Within r²SCAN, the (10-10) surface of In2GaAs2Sb in P-3m1 (10.2 Å film) is found to have a surface formation energy of 0.28 J m⁻².

The (1 0 0) surface of tetragonal Fe2PdNi in I4/mmm (9.0 Å slab) was studied in GGA-PBEsol, where its avg. NN distance r_NN equals 2.513 Å, its slab thickness between the outermost nuclei equals 7.363 Å and its minimum interatomic distance equals 2.480 Å.

Within GGA-PBEsol, a (100) film of MgY4In3 (approximately 10 Å thick, {110} in cubic notation, with gallium replacing the outermost indium) is found to have a N(E) within ~0.2 eV of E_F of 0.870 states/eV per atom.

The (1 0 0) surface of orthorhombic IrGa2O6 in Pnnm (9.0 Å slab) was studied in HSE, where its work function φ equals 7.53 eV.

tetragonal Y5InTe4 in I4/m was studied in r²SCAN, where its lattice constant a equals 9.804 Å, its cell length c equals 6.175 Å, its mass density equals 5.985 g/cc, its avg. NN distance r_NN equals 3.041 Å and its minimum interatomic distance equals 2.992 Å.

Within vdW-DF3-opt2, the (1 1 0) surface of cubic SnTe2 in Pa-3 (5.3 Å slab) is found to have an EA of 4.09 eV.

Within r²SCAN, the (1 0 0) surface of orthorhombic MgCd2O3 in Cmc21 (15.8 Å slab) is found to have a surface formation energy of 1.03 J m⁻².

Within r²SCAN, a neutral Ni-on-Te antisite defect (5-fold site) in monoclinic Ni6AlTe2 in Cm (36-atom supercell) is found to have a N(E) within ~0.4 eV of E_F of 0.739 states/eV per atom, a near-E_F spin polarization of -5.15 %, a total magnetization of the cell of 1.731 μB and a maximum site-projected spin moment of 1.151 μB.

Within GGA-PBEsol, hexagonal MoCo2 in P63/mmc is found to have a mean atomic volume of 11.6 A^3/atom.

Within MACE-MPA-0 (machine-learned potential), the (1 1 0) surface of monoclinic Pd2AuAg2In2 in C2/m (11.3 Å slab) is found to have a surface formation energy of 0.86 J m⁻².

The (11-20) surface of Ba2Pt6GeAs in R-3m (6.7 Å film) was studied in GGA-PBEsol, where its surface formation energy equals 0.94 J m⁻².

The (1 1 0) surface of CsCl-type CaPd in Pm-3m (12.3 Å slab) was studied in HSE (remark: doubtful: it includes the strain energy of another functional's geometry), where its surface formation energy equals 0.71 J m⁻².

The (100) surface of In3Ga2PSb4 in Imm2 (8.8 Å film) was studied in HSE, where its calculated lowest direct band-gap energy E_dir equals 1.068 eV.

A neutral I vacancy (next to 1 Cl and 1 I) in ICl in Cm (32-atom cell, I-rich) was studied in rVV10, where its defect formation enthalpy ΔH_f equals 1.15 eV.

Within r²SCAN, Cr substituting for Fe in cubic perovskite SrFeO3 in Pm-3m (1 in 7) is found to have a substitution energy E_sub of -1.46 eV.

Within TASK, a sheet of monoclinic Hf3TiS2Se6 in C2 (number of layers: 1) is found to have a calculated lowest direct band-gap energy E_dir of 0.871 eV.